{"formula": "In2Sb4Te", "sg": "R-3m, rhombohedral", "xc": "DFT (r2SCAN)", "E_f [eV/atom]": -0.1}
{"formula": "Nb-Ni compound Nb2Ni", "sg": "P42/mnm, tetragonal", "xc": "DFT (r2SCAN)", "E_f [eV/atom]": -0.1}
{"formula": "SnWO4", "sg": "P213", "expt.": "SnWO4 (phase not stated): formation enthalpy -1163 kJ/mol (298 K)", "xc": "r2SCAN+U", "E_f [eV/atom]": -1.9}
{"formula": "elemental silver (Ag)", "sg": "Pnnm, orthorhombic", "xc": "DFT (r2SCAN)", "E_f [eV/atom]": 0.0}
{"formula": "lead magnesium sulfide Pb2MgS3", "sg": "P4/mmm, tetragonal", "xc": "r2SCAN+rVV10", "E_f [eV/atom]": -0.9}
{"formula": "TlSe-type thallium indium disulfide", "xc": "DFT (r2SCAN)", "E_f [eV/atom]": -0.7}
{"formula": "NiGeSi2O7", "sg": "P1", "xc": "r2SCAN+U", "E_f [eV/atom]": -2.4}
{"formula": "ordered Cs2Cd0.5Zn0.5Sn", "sg": "P42/m, tetragonal", "xc": "r2SCAN+rVV10", "E_f [eV/atom]": -0.2}